Cr1 H1 V1 [Cm, No. 8] | GGA-PBE | calculated E_g: 0.00 eV